r²SCAN+D3(BJ) run on TaSn3SSe7 [Pm] finished: mean layer spacing = 6.167 Å
r²SCAN+D3(BJ) run on monoclinic Pt2ZrSe4Te2 [Cm] finished: mean layer spacing = 6.033 Å
HSE06+D3 run on monoclinic ZrHf2S4Se2 [C2] finished: mean layer spacing = 6.171 Å
r²SCAN+D3(BJ) run on monoclinic TaZr2S6 [C2/m] finished: mean layer spacing = 5.873 Å
HSE06+D3 run on monoclinic TeAsI [P21/m] finished: mean layer spacing = 7.020 Å
r²SCAN+D3(BJ) run on NbW3S7Se [Cm] finished: mean layer spacing = 6.117 Å
r²SCAN+rVV10 run on monoclinic Ge3S2I2 [C2/m] finished: mean layer spacing = 7.780 Å
r²SCAN+D3(BJ) run on TaTi2Sn2Se10 [C2/m] finished: mean layer spacing = 6.087 Å
r²SCAN+rVV10 run on monoclinic PtSnZrS6 [Cm] finished: mean layer spacing = 5.832 Å
HSE06+D3 run on Ga4SeS3 [C2/m] finished: mean layer spacing = 8.023 Å
HSE06+D3 run on HfSe3 [P21/m] finished: mean layer spacing = 9.521 Å
r²SCAN+rVV10 run on monoclinic WO2Cl2 [Cc] finished: mean layer spacing = 6.994 Å